DFT results

Ti substituting for Al at the coincidence interface of RuAl(110) with Ta-terminated WC-type TaN(0001), one solute atom per 1.51 nm², matched at 6:10 surface cells, rotated by 24.7°, TaN strained by 1.6% and -0.5% | r²SCAN (remark: not checked against measurements; an idealized interface, with no sites tried inside the TaN; the host has moments that may be an artifact; the conductor would break within itself first) | free-surface segregation energy from a substitutional site in bulk RuAl (negative if bound) (solute on the RuAl fracture surface): -0.07 eV